Within HSE06 with r2SCAN's spin-orbit shift, PtSeS on In2Se3-tet is found to have a computed band gap Eg of the bottom layer of 1.50 eV and a computed band gap Eg of the top layer of 2.11 eV.
monolayer TeO2 stacked on monolayer phosphorene was studied in HSE06 with r2SCAN's spin-orbit shift, where its computed band gap Eg of the bottom layer equals 1.55 eV and its computed band gap Eg of the top layer equals 3.67 eV.
Within HSE06 with r2SCAN's spin-orbit shift, monolayer MoS2 stacked on monolayer PtSTe is found to have a computed band gap Eg of the bottom layer of 1.23 eV and a computed band gap Eg of the top layer of 2.07 eV.
monolayer WSe2 stacked on monolayer MoxW1−xS2 (x = 0.25) was studied in HSE06 with r2SCAN's spin-orbit shift, where its computed band gap Eg of the bottom layer equals 2.05 eV and its computed band gap Eg of the top layer equals 1.72 eV.
Within HSE06 with r2SCAN's spin-orbit shift, PtSeS on WSeTe (remark: unreliable, as it has next to no gap) is found to have a computed band gap Eg of the bottom layer of 1.49 eV and a computed band gap Eg of the top layer of 2.11 eV.
monolayer HfSSe stacked on monolayer PtTe2 was studied in HSE06 with r2SCAN's spin-orbit shift (remark: unreliable, as it has next to no gap), where its computed band gap Eg of the bottom layer equals 0.646 eV and its computed band gap Eg of the top layer equals 1.41 eV.
monolayer PtS2 stacked on monolayer HfSe2 was studied in HSE06 with r2SCAN's spin-orbit shift, where its computed band gap Eg of the bottom layer equals 1.13 eV and its computed band gap Eg of the top layer equals 2.62 eV.
monolayer BiTeBr stacked on monolayer GeH was studied in HSE06 with r2SCAN's spin-orbit shift (remark: unreliable, as it has next to no gap), where its computed band gap Eg of the bottom layer equals 1.95 eV and its computed band gap Eg of the top layer equals 1.41 eV.
monolayer BiOBr stacked on monolayer SnS2 was studied in HSE06 with r2SCAN's spin-orbit shift, where its computed band gap Eg of the bottom layer equals 2.46 eV and its computed band gap Eg of the top layer equals 3.08 eV.
monolayer LaOI stacked on monolayer ZrSeS was studied in HSE06 with r2SCAN's spin-orbit shift, where its computed band gap Eg of the bottom layer equals 1.38 eV and its computed band gap Eg of the top layer equals 4.50 eV.
Within HSE06 with r2SCAN's spin-orbit shift, monolayer CF stacked on monolayer ZrSSe is found to have a computed band gap Eg of the bottom layer of 1.38 eV and a computed band gap Eg of the top layer of 4.91 eV.
InOBr on SnS2 was studied in HSE06 with r2SCAN's spin-orbit shift, where its computed band gap Eg of the bottom layer equals 2.46 eV and its computed band gap Eg of the top layer equals 3.65 eV.